r²SCAN gives Ti2CuGe (space group P4/mmm) (-0.5% biaxial strain in the (001) plane) a strain perpendicular to the (001) plane of 0.649 %.